Computed values

LaY2Ga (P4/mmm) by r2SCAN meta-GGA → states at the Fermi level 0.55 per eV per atom
tetragonal Zr$_{4}$TiCo (P4/mcc, No. 124) by r2SCAN meta-GGA → states at the Fermi level 0.94 per eV per atom
tetragonal ScPdIn$_{2}$ (I4/mmm, No. 139) by r2SCAN meta-GGA → states at the Fermi level 0.63 per eV per atom
PtTlH4 (C2/c) by r2SCAN meta-GGA → states at the Fermi level 0.043 per eV per atom
tetragonal CaIr$_{4}$Ga$_{6}$ (I-42m, No. 121) by r2SCAN meta-GGA → states at the Fermi level 0.53 per eV per atom
monoclinic Y$_{5}$GaSe$_{5}$ (C2/m, No. 12) by r2SCAN+rVV10 → states at the Fermi level 0.11 per eV per atom
BaMgRuGa2 (P4/mmm) by r2SCAN meta-GGA → states at the Fermi level 0.28 per eV per atom
cubic CaYRu$_{4}$ (F-43m, No. 216) by r2SCAN meta-GGA → states at the Fermi level 0.92 per eV per atom